Calculations on a free-standing wire, 0.57 nm across and running along [100], of ruthenium monosilicide (No. 221) (6 atoms per repeat, as Ru3Si3) with PBEsol on rescaled r2SCAN geometries (remark: not checked against measurements) yield an energy ΔE above the bulk crystalline phase (T = 0 K) of 1.464 eV/atom and an excess energy per unit nominal surface area at 0 K of 2.71 J/m2.
Calculations on the reaction O(surface) + F2(g) → 2 F(surface) + 1/2 O2(g) on initially bare m-ZrO2(-111) after substitution of 3.0 O/nm² by 2 F per O removed (1.33 nm² cell) with rev-vdW-DF2//r2SCAN+rVV10 (remark: not checked against measurements) yield a mean ΔE_rxn from zero up to this coverage of -5.07 eV.